DFT results

- niobium oxide (NbO<sub>2</sub>) [P2<sub>1</sub>/c], (011) face: DFT-r2SCAN work function 3.7 eV
- potassium erbium telluride (KErTe<sub>2</sub>) [R-3m]: r2SCAN+rVV10 formation energy -1.6 eV atom⁻¹